DFT results

1. low-cristobalite SiO<sub>2</sub>(101) with 4.9 single silanol groups per square nanometre, reaction O-SiH2Me* + O3 → O-SiH2(OOOMe)* (oxidant's insertion; following O-H* + SiH3Me → O-SiH2Me* + H2; the grafted Si is bonded to one O of the surface), A = 1.63 nm² per surface cell: HSE06-D3(BJ)//r2SCAN+rVV10 (remark: not checked against measurements) adsorption energy before reaction (negative if bound) -0.22 eV, reaction energy (from the separated reactants to the product) -2.97 eV
2. (110) surface of silicon with every outermost atom terminated by a single hydrogen atom, etch step H2O2(g) → H2O (near the surface, with no covalent bond to it) + O (on the site's own Si and its neighbour Si), with the surface's Si-Si parted (the first reaction of H2O2 near the Si-Si back bond of (*Si)(*SiH)SiF2; once the site has reacted with 1 HF), simulation cell of 1.25 nm²: r2SCAN+rVV10 (remark: not checked against measurements) adsorption energy before reaction (negative if bound) -0.36 eV, reaction energy (from the separated reactants to the product) -5.62 eV
3. clean Ge(001)-2x1, reaction GeH3SiH3(g) → GeH2SiH3* + H* (dissociative adsorption) at neighbouring atoms of two dimers in one row (bare Ge and bare Ge), A = 2.56 nm² per surface cell: RPBE//r2SCAN+rVV10 (remark: not checked against measurements) adsorption energy before reaction (negative if bound) 0.19 eV, reaction energy (from the separated reactants to the product) -0.67 eV